With HSE06 on r2SCAN geometries, we obtain for a Ga atom (bonded to 4 O; 3.84 Å from the defect) at an O vacancy holding two H (charge +2; as one H on metal and a hydroxyl; the missing O was bonded to 3 In and 1 Zn; nearest metals In at 1.8 Å, Zn at 2.0 Å, In at 2.4 Å, In at 2.6 Å and Ga at 3.5 Å) in amorphous InGaZnO4 (a-InGaZnO4) (remark: such values missed their lab check; a learned potential made the glass; includes a lasting rearrangement of the glass; the sign means little, as η is near 1) a quadrupole coupling C_Q of ⁷¹Ga of 23.4 MHz.